Calculated properties

Within DFT (LDA), ZrO2 in the tetragonal P42/nmc structure with Gd replacing 12.5% of the cations, charge-balanced by vacancies on 3.12% of the O sites (polar-phase (111) in-plane lattice, ε∥ = -2%, this phase in its lowest-energy epitaxial orientation, single quasirandom Zr28Gd4O62 supercell) (remark: the same calculation in r2SCAN+rVV10 missed its lab check) is found to have an energy relative to the antipolar Pbca film of -65.0 meV per formula unit.